First-principles data

| formula | symmetry | case | lab value | theory | remark | result |
|---|---|---|---|---|---|---|
| Sr$_{2}$YO$_{3}$F | P4/nmm, #129 | - | - | PBEsol | - | electron effective mass 0.44 m_e |
| Si$_{7}$C | Pmm2, #25 | on the lattice of Ge7C | - | HSEsol | - | calculated band gap 0.42 eV |
| Pb$_{2}$ScBiO$_{6}$ | Fm$\bar{3}$m, #225 | - | - | TM | - | formation energy -1.72 eV/atom |
| Hf$_{2}$SiGeO$_{8}$ | Cmmm, #65 | - | - | r²SCAN+rVV10 | doubtful: it includes the strain energy of another functional's geometry | formation energy -3.08 eV/atom |
| Ta$_{3}$WCo$_{8}$ | R3m, #160 | spins ferromagnetic | - | r2SCAN | doubtful | volume 12.7 Å³/atom |
| HgSe | P3$_{2}$21, #154 | +2.4% uniaxial strain along [1-100], other dimensions held | unstrained HgSe (F-43m): band gap = 0.0 eV (zero-gap material) | HSE06 | - | calculated smallest direct gap 2.171 eV |
| Li$_{2}$YScS$_{4}$ | P2/m, #10 | on the lattice of Li2YScSe4 | - | PBE0 | - | calculated band gap 3.71 eV |
| Ti$_{3}$Te$_{4}$ | R$\bar{3}$, #148 | - | - | PET-OMat-S (machine-learned potential) | - | volume 28.7 Å³/atom |